Relaxed structures from a DFT study of the reaction MoCl5* → MoCl4* + Cl* on Si-terminated Mo3Si(110) precovered with 7.4 Cl per nm²

They can include metastable forms and reference structures, such as a clean host or a free molecule. Learned potentials proposed many of the starting structures, and made any amorphous part.

A slab (Cl10Mo48Si24), relaxed in rev-vdW-DF2 with the first 32 atoms held:
82
Lattice="11.9807 0 0 -3.9936 11.2955 0 0 0 27.5" pbc="T T F"
Si 5.99 0 6
Si 9.984 1.412 6
Si 1.997 2.824 6
Si 5.99 4.236 6
Si -1.997 5.648 6
Si 1.997 7.06 6
Si 5.99 8.472 6
Si -1.997 9.884 6
Mo 0.499 0.706 6.865
Mo 3.494 0.706 6.865
Mo -0.499 3.53 6.865
Mo 8.486 3.53 6.865
Mo 4.493 6.354 6.865
Mo 7.488 6.354 6.865
Mo 0.499 9.178 6.865
Mo 3.494 9.178 6.865
Mo 7.987 0.706 7.729
Mo 5.99 2.118 7.729
Mo 3.994 3.53 7.729
Mo 1.997 4.942 7.729
Mo 0 6.354 7.729
Mo -1.997 7.766 7.729
Mo 7.987 9.178 7.729
Mo 5.99 10.589 7.729
Mo 1.498 2.118 8.594
Mo 10.483 2.118 8.594
Mo 6.489 4.942 8.594
Mo 9.485 4.942 8.594
Mo 2.496 7.766 8.594
Mo 5.491 7.766 8.594
Mo -1.498 10.589 8.594
Mo 1.498 10.589 8.594
Si 3.991 1.425 9.419
Si 7.981 2.833 9.449
Si 0.015 4.248 9.436
Si 4.003 5.627 9.419
Si 7.978 7.08 9.419
Si -0.015 8.46 9.436
Si 4 9.874 9.449
Si 7.989 11.282 9.419
Mo 9.412 0.642 10.33
Mo 6.562 0.77 10.33
Mo 1.457 6.292 10.327
Mo -1.457 6.415 10.327
Mo 5.425 3.452 10.365
Mo 2.578 3.618 10.363
Mo -2.577 9.09 10.363
Mo 6.556 9.255 10.365
Mo 1.997 0.706 11.122
Mo -0.007 2.129 11.06
Mo 10.002 3.553 11.134
Mo 8.035 4.982 11.111
Mo 5.991 6.354 11.131
Mo 3.946 7.725 11.111
Mo 1.979 9.154 11.134
Mo 0.007 10.578 11.06
Mo 4.321 1.895 12.079
Mo 7.639 2.232 12.086
Mo 0.426 4.885 12.058
Mo -0.425 7.823 12.058
Mo 4.342 10.475 12.086
Mo 7.66 10.811 12.079
Mo 3.673 5.158 12.187
Mo 8.307 7.55 12.186
Si 6.065 4.276 12.649
Si 5.916 8.432 12.649
Si 9.968 1.433 12.703
Si 2.011 2.801 12.678
Si -2.01 9.905 12.678
Si 2.014 11.274 12.703
Si -1.946 5.643 12.854
Si 1.946 7.064 12.854
Cl 11.119 0.524 14.399
Cl 4.856 0.886 14.4
Cl 6.983 3.371 14.374
Cl 0.957 3.647 14.374
Cl -0.956 9.06 14.374
Cl 4.996 9.336 14.374
Cl 3.969 5.016 14.544
Cl 8.012 7.691 14.544
Cl 9.96 5.102 14.892
Cl 2.02 7.604 14.892
